First-principles data

Na2RhSbSe4 in P21/m (2 + 2 superlattice) was studied in LAK, where its CBM effective mass equals 0.68 m_e.
Within r2SCAN, chalcopyrite CuGaSe2 in I-42d is found to have a CBM effective mass of 0.08 m_e.
Within LDA, ordered La2Se1.5S1.5 in Pm (1 + 1 superlattice) is found to have a CBM effective mass of 0.54 m_e.
KNbO3 in Amm2 was studied in HSE06, where its CBM effective mass equals 0.53 m_e.
CaMgGeSiN4 in P1 (2 + 2 superlattice) was studied in HSE06, where its CBM effective mass equals 0.32 m_e.
BeHgSiGeAs4 in P2 (2 + 2 superlattice) was studied in EV93, where its CBM effective mass equals 0.25 m_e.
NbSe2H in R3m was studied in HSE06+D3(BJ), where its CBM effective mass equals 0.50 m_e.
Within HLE17, Ag2ScInS4 in P2221 (2 + 2 superlattice) is found to have a CBM effective mass of 0.53 m_e.